First-principles data

* Sr₄IrPd in C2/c: HSE (remark: doubtful: it includes the strain energy of another functional's geometry) formation energy -0.3 eV per atom
* LaYPd₂In₄ in Amm2: r2SCAN+D3(BJ)-ATM (remark: doubtful: it includes the strain energy of another functional's geometry) formation energy -0.8 eV per atom